DFT results

Task: estimate the transition-state theory on r²SCAN+rVV10 result for one NO molecule on free-standing monolayer h-BN with a four-atom hole (one N and its three neighbours) whose 6 rim atoms are replaced by O (remark: not checked against measurements; a lower site may be missing; rough, by a factor of ten or more; no tunnelling).
Answer: base-10 logarithm of the membrane-crossing rate per opening in s⁻¹ from the gas phase at 1 bar and 25 °C -3.5, common logarithm of the kinetic prefactor in s⁻¹ for transmission through one opening from gas at 1 bar and 25 °C 3.6, base-10 logarithm of the membrane-crossing rate per opening in s⁻¹ from the gas phase at 1 bar and 400 °C 1.1 and common logarithm of the kinetic prefactor in s⁻¹ for transmission through one opening from gas at 1 bar and 400 °C 4.2